First-principles data

At the GGA-PBEsol level, Ti3Mo3Al2 in Pmm2 shows a formation energy of -0.2 eV per atom.
At the HSE level, ZnCd3SeS2Te in Cm shows a formation energy of -0.7 eV per atom.
At the revTPSS level, NaRhO2 in R3m shows a formation energy of -1.1 eV per atom.
At the HSE06+D3(BJ) level, Cu2PbCl6 in R3 shows a formation energy of -0.7 eV per atom.